Q: What does PBEsol on r²SCAN+rVV10 geometries give for a free-standing (001) film of 6 cation layers cut from monoclinic (P21/c) Hf0.5Zr0.5O2 (Hf and Zr in alternate planes, 2×1 cell, bare, doped with 2 La for Hf and 1 O vacancy per 53 Å² cell, dopants in the second cation layer at the face with the lower vacuum level before doping) (remark: the same calculation in r2SCAN+rVV10 missed its lab check; the doped film is only metastable)?
A: The energy change on moving La from the middle of the film to the given site (negative if favorable) is 0.066 eV per La.

Q: What does r²SCAN on r²SCAN+rVV10 geometries give for an unsupported 6-cation-layer HfO2 (101) slab cleaved from the tetragonal P42/nmc phase (indexed on a 3.6 × 3.6 × 5.2 Å cell, with 2 H2O taken up on each face, doped with 1 La for Hf and 1 interstitial H per 45 Å² cell, dopants in the outermost cation layer at the face with the lower vacuum level before doping) (remark: the same calculation in r2SCAN+rVV10 missed its lab check; includes the doped film's leaving its phase)?
A: The energy change on moving La from the middle of the film to the given site (negative if favorable) is -1.838 eV per La.